DFT results

dried amorphous SiO2, with strained, exposed Si and 1.4 free OH per nm², F atom (in F3Si; bonded to Si; one of 3 alike) of reacted SiF4 (split into F3Si (on O) and F (on Si)), coverage 0.69 per nm² by r2SCAN ΔSCF on r2SCAN+rVV10 geometries (remark: its lab check passed, but had no case like this; one small patch, and a learned potential made the glass; the surface is metastable, as it has a lower form; other products may be lower) → fluorine 1s ionisation energy referred to the adsorbate-free surface's vacuum level after calibration against a single measured line 693.29 eV
hydroxylated α-Al$_{2}$O$_{3}$(0001) surface with 15.3 bridging OH groups per nm², F atom (bonded to P; accepting 2 H bonds from O; one of 4 alike) of intact adsorbed PF5, coverage = 0.73/nm2 by HSE06 ΔSCF on r2SCAN+rVV10 geometries (remark: its lab check passed, but had no case like this; at best metastable, as a reacted form is lower; a bond of the surface opens) → fluorine 1s ionisation energy referred to the adsorbate-free surface's vacuum level after calibration against a single measured line 690.80 eV
clean Ru(0001), F atom (bonded to N; one of 3 alike) of intact adsorbed NF3, coverage = 0.99/nm2 by r2SCAN ΔSCF on r2SCAN+rVV10 geometries (remark: its lab check passed, but had no case like this; at best metastable, as a reacted form is lower) → F 1s core-electron binding energy (CEBE) from E$_{F}$ on a scale anchored to one measured line 685.50 eV
Si(111), with one CH3 on each top Si atom, F atom (bonded to Si of the surface) of reacted BF3 (split into CH3BF2 (with CH3 from the slab, with no bond to the surface) and F (on Si)), coverage 0.87 per nm² by PBEsol ΔSCF on r2SCAN+rVV10 geometries (remark: its lab check passed, but had no case like this; other products may be lower) → fluorine 1s ionisation energy referred to the adsorbate-free surface's vacuum level after calibration against a single measured line 689.54 eV